Nb₂Ge (space group No. 140), Hf_Nb center, 1 in 16
functional: r²SCAN+SOC
electronic density of states near the Fermi level (within about 0.4 eV): 0.652 states/eV per atom

NiCoSi (space group No. 62), Mo_Co center, 25% Mo
functional: TM
electronic density of states near the Fermi level (within about 0.4 eV): 0.727 states/eV per atom
spin polarization around the Fermi energy: -38.19 %
net spin magnetization integrated over the cell: 3.671 Bohr magnetons
highest spin moment of any atom: 1.227 Bohr magnetons

SnGeTe₃, In_Ge center in a sheet, 1 in 6
functional: MS1
remark: doubtful: the average over energy may be far from the value at the Fermi level itself, and can even change the other way
electronic density of states near the Fermi level (within about 0.4 eV): 0.389 states/eV per atom

Hf₂Ge (space group No. 140), Nb_Hf center, 1 in 16
functional: LDA
electronic density of states near the Fermi level (within about 0.4 eV): 0.448 states/eV per atom

MoCuO₄-III
functional: PBEsol
remark: not the ground state; doubtful: the moment doesn't fit the electron count, so bands are partly filled on this k-mesh
electronic density of states near the Fermi level (within about 0.4 eV): 0.229 states/eV per atom
spin polarization around the Fermi energy: -15.21 %
highest spin moment of any atom: 0.538 Bohr magnetons

Ag8In3 (space group C2/m)
functional: PBEsol
electronic density of states near the Fermi level (within about 0.4 eV): 0.271 states/eV per atom

Pd2Au3Cu (space group C2/m), Cd substituting for Pd (site 1 of 3), 1 in 12
functional: vdW-DF3-opt2
electronic density of states near the Fermi level (within about 0.4 eV): 0.398 states/eV per atom

Al₈Fe₄Nd (space group No. 139), neutral Fe_Al center (14-fold site), 26-atom cell
functional: HSE06
electronic density of states near the Fermi level (within about 0.4 eV): 0.294 states/eV per atom
spin polarization around the Fermi energy: -18.76 %
net spin magnetization integrated over the cell: 28.29 Bohr magnetons
highest spin moment of any atom: 3.045 Bohr magnetons

Sc2SbBi (space group P63/mmc), Cd substituting for Sc, 1 in 16
functional: PBEsol
electronic density of states near the Fermi level (within about 0.4 eV): 0.297 states/eV per atom

Te (space group Pm-3m)
functional: SOGGA
electronic density of states near the Fermi level (within about 0.4 eV): 0.567 states/eV per atom

Pd4Au3In2 (space group C2/m), neutral In vacancy, 36-atom cell
functional: PBEsol
remark: doubtful
electronic density of states near the Fermi level (within about 0.4 eV): 0.404 states/eV per atom

Hf5Co2Sb (space group Fmmm), neutral Hf-on-Co antisite, 32-atom cell
functional: r²SCAN
electronic density of states near the Fermi level (within about 0.4 eV): 0.882 states/eV per atom